According to MACE-MPA-0 (machine-learned potential), NiCuAg3 (space group Cm) (at 16 GPa) has an atomic volume of 14 Å3/atom.
According to PET-OMat-S+D3(BJ) (machine-learned potential), In4NSbPAs (space group Cm, No. 8) has an atomic volume of 25 Å3/atom.